First-principles data

monoclinic HfO2 (P21/c), N on O's site, threefold O site, charge +4, 1 unpaired electron, N relaxed off the site, like an interstitial beside a vacancy, no free-carrier scattering, 1e20 defects/cm³, averaged over directions; PBEsol (partly with r²SCAN force constants) + T-matrix and Boltzmann transport (remark: the same calculation in r2SCAN missed its lab check on dopants that give free carriers; the defect's scattering is probably a little low; leaves out scattering by the defect's spin or reorientation; the host's anharmonic force constants fit less well than usual); suppression of the phonon thermal conductivity at 300 K: 27 %; additional thermal resistivity at 300 K: 29 m K/kW
wurtzite AlN (P63mc), Zn on Al's site next to Zn on Al's site, charge -1, spin 1/2, about Cs symmetry, nucleus: Al with 4 N at 1.86 to 1.90 Å, 1.86 Å from the atom with the most spin, mean of 2 alike; hybrid DFT (HSE06) (remark: the isotropic part lacks core polarization); ²⁷Al principal hyperfine constant Aii (smallest in magnitude): -21.6 MHz; intermediate-magnitude principal value of the ²⁷Al hyperfine tensor: -23.2 MHz; largest-magnitude principal value of the ²⁷Al hyperfine tensor: -23.2 MHz
4H-SiC, substitutional Ag on the Si site, 4H polytype, hexagonal (h) Si site, charge -1, 2 unpaired electrons, no free-carrier scattering, 1e20 defects/cm³; HSE06 (partly with r²SCAN force constants) + T-matrix and Boltzmann transport (remark: the same calculation in r2SCAN missed its lab check on dopants that give free carriers; the defect's scattering is probably a little low; leaves out scattering by the defect's spin or reorientation; rough, as its electronic state depends on the k-points; the force constants are rough); mean defect-induced phonon scattering rate at 2 THz: 3.6 ns⁻¹; mean defect-induced phonon scattering rate at 3 THz: 220 ns⁻¹; mean defect-induced phonon scattering rate at 4 THz: 390 ns⁻¹; mean defect-induced phonon scattering rate at 6 THz: 230 ns⁻¹; mean defect-induced phonon scattering rate at 8 THz: 180 ns⁻¹; mean defect-induced phonon scattering rate at 12 THz: 160 ns⁻¹
polar orthorhombic (Pca21) ZrO2 with La on 6.25% of the cation sites and compensating vacancies on 1.56% of the O sites, (111) film at +1% biaxial strain, one quasi-random Zr30La2O63 cell, uniform polarization reversal through the tetragonal structure; DFT (r2SCAN) (remark: not checked against measurements; the tetragonal structure is distorted); polarization reversal barrier: 43.0 meV per formula unit; energy of the polarization-reversed state with respect to the starting state, for a fixed dopant arrangement: 35.2 meV per formula unit; ferroelectric polarization Ps along c, half of the total reversal 2P_s: 41.6 μC/cm2
amorphous Si₂N₂O surface with 1.7 NH₂/nm², 3.4 OH/nm² and 3.4 NH/nm², etch step (*N)(*O)2Si(OH) + H2O(g) → (*N)(*O)Si(OH)2 + *OH (H2O breaking the Si-O back bond), at the Si that starts bonded to O at 1.62, O at 1.63, O at 1.63 and N at 1.71 Å, whose 1.63 Å bond breaks, 1.18 nm² cell; HSE06-D3(BJ)//r²SCAN+rVV10 (remark: one patch of a glass that a learned potential made; one site of one small amorphous model; the surface is metastable, as it has a lower form); calculated pre-reaction bandgap of the thin slab with surface states: 5.24 eV; highest occupied level of the slab relative to the vacuum level before reaction: -6.43 eV; LUMO level of the slab before the etch step (E_vac = 0): -1.19 eV
ordered Mg₀.₅Zn₀.₅Se (P4̄m2, #115), substitutional Bi on the Zn site, an ordered alloy; hybrid DFT (HSE06); shortest Bi–Se bond length, q = +1: 2.78 angstrom; Bi dopant offset from the lattice site at q = +1: 0.01 angstrom; shortest Bi–Se bond length, q = 0: 2.77 angstrom; Bi dopant offset from the lattice site at q = 0: 0.69 angstrom; shortest Bi–Se bond length, q = -1: 2.82 angstrom; Bi dopant offset from the lattice site at q = -1: 0.88 angstrom
α-cristobalite SiO₂(101) with a surface Cl concentration of 4.9 × 10¹⁴ atoms/cm², etch step (*O)3SiCl + HF(g) + NH3(g) → (*O)2SiClF + *OH + NH3(g) (HF breaking the Si-O back bond, with NH3 as the proton's relay), 1.63 nm² cell; HSE06-D3(BJ)//r²SCAN+rVV10 with a ωB97M-V cluster correction (remark: r2SCAN+rVV10 missed its lab check on barriers; a better way to the gas may need less); effective activation energy Ea,eff (largest rise from any state to any subsequent state, desorption included): 1.07 eV
Co/Si-terminated CoSi₂(110) with adsorbed CH₃CCHC(CH₃)O; RPBE//rev-vdW-DF2 (remark: the same calculation in rev-vdW-DF2 missed its lab check); E_f [CH₄(g)/H₂O(g)/H₂(g) reference]: 5.63 eV
the gas-phase ligand exchange Sn(CH3)4 + GeH4 → SnH(CH3)3 + GeH3CH3; ωB97X-D3(BJ); reaction entropy change ΔS at 298 K and a pressure of 1 bar: 20.3 J/(mol K); zero-point vibrational energy contribution to the heat of reaction: 2.5 kJ/mol
the reaction CHCHCCHCCHCH* → CHCHCCHC* + C2H2* on Al/Cu-terminated η2-CuAl(001) (axes b < c < a); harmonic transition-state theory on r²SCAN+rVV10//rev-vdW-DF2 (remark: the same calculation in rev-vdW-DF2 missed its lab check on barriers); decadic logarithm of the forward rate coefficient in s⁻¹ at 200 °C: -8.0; decadic logarithm of the forward rate coefficient in s⁻¹ at 300 °C: -4.3; decadic logarithm of the forward rate coefficient in s⁻¹ at 400 °C: -1.7; lg(k_rev/s⁻¹) at 300 °C, site-normalised, unit coverages: 4.6
gaseous Co(CO)(NO)(py), name: carbonyl(nitrosyl)(pyridine)cobalt; binary-encounter-Bethe (BEB) theory on G0W0 levels//ωB97X-D3(BJ) (remark: not checked against measurements; spin-contaminated); electron collisional ionisation rate coefficient in a Maxwellian plasma with kT_e = 2 eV: 1.1e-15 m³/s; electron collisional ionisation rate coefficient in a Maxwellian plasma with kT_e = 3 eV: 6.2e-15 m³/s; electron collisional ionisation rate coefficient in a Maxwellian plasma with kT_e = 5 eV: 3.3e-14 m³/s; electron collisional ionisation rate coefficient in a Maxwellian plasma with kT_e = 10 eV: 1.6e-13 m³/s
amorphous Si3N4 with 4.3 F and 4.3 NH per nm², etch step (*N)3SiF + Cl(g) → (*N)2SiClF + *N• (Cl• breaking the Si-N back bond, from the Si side), at a site with one Si that starts bonded to F at 1.58, N at 1.73, N at 1.77 and N at 1.80 Å, whose 1.80 Å bond breaks, 1.16 nm² cell; HSE06-D3(BJ)//r²SCAN+rVV10 (remark: not checked against measurements; one patch of a glass that a learned potential made; one site of one small amorphous model; the surface is metastable, as it has a lower form; without the halogen atom's spin-orbit coupling); reactant adsorption energy (negative if bound): -0.41 eV